According to r2SCAN meta-GGA, a Zn atom (bonded to 4 O; 3.54 Å from the defect) at an O vacancy holding one H (charge -1; as H on metal; the missing O was bonded to 1 In and 3 Zn; nearest metals Zn at 1.3 Å, In at 2.0 Å, Zn at 2.1 Å, Zn at 2.3 Å and Zn at 3.1 Å) in amorphous In-Zn-O with In:Zn = 1:3 (remark: not checked against measurements; a learned potential made the glass; it may ionize in a larger cell; metals trap two of the electrons, and in HSE06 such forms are almost never as stable as charge +1; without the cell's charged background, about 0.2 eV higher per unit of positive charge; with the core hole its sign may differ) has an initial-state Zn 1s core-level shift (CLS) from the mean Zn binding energy in the defect-free film of -0.10 eV and a change in the atom's initial-state Zn 1s binding energy on introducing the defect of 0.04 eV.
According to HSE06 ΔSCF on r2SCAN geometries, an O atom (of a hydroxyl; neighbours Ga at 1.90 Å (which has 5 O), In at 2.09 Å (6 O); H at 0.983 Å; 0.98 Å from the defect) at interstitial H (charge +1; as a hydroxyl; nearest metals Ga at 2.5 Å, Ga at 2.6 Å, Ga at 2.6 Å, Zn at 2.7 Å and In at 2.8 Å) in amorphous 2:3:1 indium-gallium-zinc oxide (remark: a learned potential made the glass; without the cell's charged background, about 0.2 eV higher per unit of positive charge) has an O 1s binding energy relative to the average for oxygen in the defect-free film of 0.89 eV.
At the r2SCAN+rVV10 level, H2 on the bare palladium (111) surface (coverage 0.95 per nm², intact) (remark: this method missed its lab check; at best metastable, as a reacted form is lower in r2SCAN+rVV10) shows an E_slab+ads − E_slab − E_ads,free of -0.38 eV.
At the r2SCAN meta-GGA level, an O atom (bonded to 1 In and 3 Zn; 2.67 Å from the defect) at an O vacancy (charge +2; the missing O was bonded to 2 In and 1 Zn; nearest metals In at 2.1 Å, Zn at 2.2 Å, In at 2.3 Å, Zn at 2.6 Å and Zn at 3.2 Å) in amorphous In-Zn-O with In:Zn = 1:2 (remark: such values missed their lab check; a learned potential made the glass) shows a ¹⁷O NMR quadrupolar coupling parameter C_Q of -2.76 MHz and a η (EFG) of 0.54.
According to r2SCAN meta-GGA, diffusion of C along the Σ11 (113)[1-10] symmetric tilt GB in fcc Ir (remark: this method missed its lab check) has an energy of substitutional C relative to the lowest-energy C configuration there of 0.52 eV and an E(C_i) − E(most stable C state there) of 0.00 eV.
At the r2SCAN+rVV10//rev-vdW-DF2 level, Al(C2H5)3 adsorbed on Al/Sc-terminated Al3Sc(111) precovered with 2.5 acac per nm² (2.03 nm² cell, acac: acetylacetonate) (remark: the same calculation in rev-vdW-DF2 missed its lab check on clean surfaces) shows a chemisorption or physisorption energy (negative if bound) of -1.31 eV.
At the HSE06 ΔSCF on r2SCAN+rVV10 geometries level, an O atom (bonded to C and Al, and to Hf of the surface) of intact adsorbed AlMe2(OiPr) on bare (001) surface of monoclinic HfO2 (coverage 0.95 per nm²) (remark: not checked against measurements; the surface is metastable, as it has a lower form; at best metastable, as a reacted form is lower; a bond of the surface opens) shows an O 1s binding energy shift relative to O bonded to C and Al in gas-phase AlMe2(OiPr) of 0.80 eV.
According to r2SCAN meta-GGA, Ga on As's site next to a vacancy of As in zinc-blende GaAs (space group F-43m) (charge +1, atom: As with 4 Ga at 2.41 to 2.50 Å, 4.6 Å from the defect) has a ground-state Bader charge of As of -0.65 e and a Bader charge difference Δq of As (defective minus pristine crystal) of 0.02 e.
According to PBEsol on HSE06 geometries, a gallium-site vacancy next to titanium substituting for gallium in beta-Ga2O3 (space group C2/m) (charge +1, spin 1/2, on the Ga site with 4 O at a mean 1.84 Å and the Ga site with 4 O at a mean 1.84 Å, about C2 symmetry, nucleus: O with 4 Ga at 1.88 to 2.10 Å, 2.79 Å from the atom with the most spin, mean of 2 alike) (remark: the ground state is unsure; may be spin-contaminated) has a ¹⁷O A_iso of -0.89 MHz, an anisotropic part b of the ¹⁷O hyperfine interaction (A∥ = a_iso + 2b) of -6.92 MHz, a nuclear quadrupole coupling constant of ¹⁷O of -2.15 MHz and a spin-up minus spin-down electron count in the atom's Voronoi cell of 0.040 electrons.
At the B2GP-PLYP-D3(BJ)//ωB97X-D3(BJ) level, the gas-phase dissociative ionization e⁻ + SiMe3(hfac) → SiMe3 + hfac⁺ (rearranged) + 2 e⁻ (hfac: hexafluoroacetylacetonato) (remark: not checked against measurements) shows a thermochemical onset at 0 K of 14.72 eV.
According to r2SCAN on HSE06 geometries, lanthanum substituting for aluminum next to gallium substituting for aluminum in α-Al2O3 (charge -1, spin 1/2, about C1 symmetry, nucleus: Al with 6 O at 1.84 to 1.98 Å, 3.67 Å from the atom with the most spin) (remark: this charge is never the stable one; the sign means little, as η is near 1) has an aluminum-27 nuclear quadrupole coupling eQV_zz/h of -2.67 MHz.
According to PBE0-D3(BJ)/SMD//B3LYP-D4, aqueous Si–N hydrolysis of the SiF3-NHSiH3 cluster model of SiN_x with water as the attacking species (1 further explicit water, in pure water, associative path) (remark: this method missed its lab check) has a relative Gibbs energy of the pre-reactive complex (25 °C, separated reactants as zero) of 14.9 kJ/mol, a Gibbs free energy of the first transition state (Si-O bond formation) relative to the separated reactants at 25 °C of 21.4 kJ/mol, a ΔG of the first intermediate (adduct) vs. separated reactants at 25 °C of 13.9 kJ/mol, a relative Gibbs energy of TS2 (2 H transfers, 25 °C, separated reactants = 0) of 55.7 kJ/mol, a Gibbs free energy of the second intermediate (adduct) relative to the separated reactants at 25 °C of -18.3 kJ/mol and a product-complex free energy at 25 °C, referenced to the free reactants of -39.5 kJ/mol.
According to r2SCAN on HSE06 geometries, yttrium substituting for zirconium in monoclinic ZrO2 (charge 0, spin 1/2, about C1 symmetry, nucleus: O with 3 Zr at 2.06 to 2.18 Å, 2.68 Å from the atom with the most spin) (remark: a lower, rearranged state exists; the sign means little, as η is near 1) has a nuclear quadrupole coupling constant of ¹⁷O of 1.11 MHz.
According to CCSD(T)//ωB97X-D3(BJ), the gas-phase dissociative electron attachment e⁻ + In(SiMe3)Cl2 → In(SiMe3)Cl + Cl⁻ (remark: not checked against measurements) has a thermochemical onset at 0 K of 0.43 eV.
According to HSE06 (relaxed in HSE06), H interstitial in an amorphous In-Ti mixed oxide (In:Ti = 5:1 by moles of metal) (remark: a learned potential made the glass; not checked against measurements; some of its traps are shallow in r2SCAN, and may ionise in a larger cell) has a standard deviation across sites of the energy of a hydroxyl next to two trapped electrons relative to the hydride in charge state -1 of 0.40 eV.
According to rev-vdW-DF2//r2SCAN+rVV10, the reaction GeH3CH3(g) → GeH2CH3* + H* (dissociative adsorption) at facing atoms of two dimer rows (bare Si and bare Si) on 2×1 reconstruction of the clean Si(001) surface (2.36 nm² cell) (remark: not checked against measurements) has an energy of adsorption before reaction, with negative values for bound states of -0.61 eV.
According to DD-PBE0 on HSE06 geometries, osmium substituting for silicon in beta-Si3N4 (charge +2, spin 1, about Cs symmetry, nucleus: Si with 4 N at 1.70 to 1.79 Å, 3.17 Å from the atom with the most spin) (remark: the ground state is unsure; the isotropic part lacks core polarization) has a ²⁹Si a_iso of -2.07 MHz and a ²⁹Si anisotropic HFCC A_aniso (A∥ = A_iso + 2A_aniso) of -0.88 MHz.
According to r2SCAN+rVV10, Al-P co-doped m-Hf0.5Zr0.5O2 (P21/c), 6.25 cat% Al and 6.25 cat% P (stress-free, one quasi-random Hf14Zr14Al2P2O64 cell) (remark: not checked against measurements; a more distorted form of the stress-free monoclinic phase is lower) has a one third of the trace of the optical dielectric tensor of 4.49.
At the LAK on r2SCAN geometries level, an O atom (bonded to 1 In, 1 Ga and 1 Zn; 3.32 Å from the defect) at an O vacancy with one H 3.4 Å away (charge -1; as H on metal; the missing O was bonded to 2 In, 1 Ga and 1 Zn; the metals nearest to the vacant site are In at 1.9 Å, In at 1.9 Å, In at 2.5 Å, Zn at 2.5 Å and Ga at 3.3 Å) in amorphous 3:1:1 indium-gallium-zinc oxide (remark: such values missed their lab check; a learned potential made the glass; metals trap two of the electrons, and in HSE06 such forms are almost never as stable as charge +1) shows a ¹⁷O NMR quadrupolar coupling parameter C_Q of 5.50 MHz.
According to PBEsol on HSE06 geometries, titanium substituting for hafnium next to phosphorus substituting for silicon in tetragonal HfSiO4 (space group I41/amd) (charge -1, spin 1, about Cs symmetry, nucleus: O with 1 Si at 1.60 Å, 1 Hf at 2.12 Å and 1 Ti at 2.13 Å, 2.13 Å from the atom with the most spin) has a ¹⁷O A_iso of 6.44 MHz, an anisotropic part b of the ¹⁷O hyperfine interaction (A∥ = a_iso + 2b) of -0.10 MHz, a nuclear quadrupole coupling constant of ¹⁷O of -2.57 MHz and a spin-up minus spin-down electron count in the atom's Voronoi cell of 0.045 electrons.
At the LAK on r2SCAN geometries level, a Zn atom (bonded to 3 O; to 4 O without the defect; 2.75 Å from the defect) at an O vacancy (charge 0; the missing O was bonded to 1 Ga and 3 Zn; nearest metals Ga at 1.6 Å, Zn at 1.7 Å, Zn at 2.6 Å, Zn at 2.8 Å and Ga at 3.2 Å) in amorphous Ga-Zn-O with Ga:Zn = 1:5 (remark: such values missed their lab check; a learned potential made the glass) shows a C_Q(⁶⁷Zn) of 59.6 MHz.
At the HSE06 hybrid DFT level, tantalum at an interstitial site in GaN (net spin 1 μB at charge +2 and 0 μB at charge +1, in a metastable form at charge +1) (remark: the same atoms are lower as another defect; a lower electronic state was found; the carrier changes its orbital on the way; such barriers missed their lab check, and real ones can be far lower) shows an activation barrier for capture of an electron at charge +2, Marcus model of 0.14 eV and a non-radiative hole-capture barrier by Marcus theory, starting from charge state +1 of 2.25 eV.
At the r2SCAN on r2SCAN+rVV10 geometries level, a W atom (in F5W; bonded to 5 F, and to O of the surface) of the adsorbed product of the step WF6 → WF5* + F* on bare w-ZnO(10-10) (coverage 0.75 per nm²) (remark: the product may have lower forms) shows a Bader charge on W in the ground state of 3.32 e.
According to HSE06 on r2SCAN geometries, an In atom (bonded to 5 O at 2.08 to 2.15 Å) in amorphous In-Zn-O with In:Zn = 2:1 (defect-free, quenched sample 7) (remark: such values missed their lab check, which had only other elements; a learned potential made the glass) has a C_Q(¹¹⁵In) of 217 MHz.